Task: estimate the HSE06 ΔSCF on r²SCAN geometries result for a Zn atom (neighbours O at 1.87, 1.96 and 2.06 Å; H at 1.65 Å; nearest metal Ga at 2.76 Å; 1.65 Å from the defect) at an O vacancy holding one H (charge +1; as H on metal; the missing O was bonded to 2 In and 2 Zn; nearest metals Zn at 1.7 Å, In at 2.3 Å, Zn at 2.4 Å, In at 2.8 Å and Zn at 4.3 Å) in amorphous InGaZnO4 of low density (5.24 g/cm³) (remark: not checked against measurements; a learned potential made the glass; includes a lasting rearrangement of the glass; without the cell's charged background, about 0.2 eV higher per unit of positive charge).
Answer: core-level Zn 2p binding-energy shift (relative to its element's mean in the defect-free film) 0.45 eV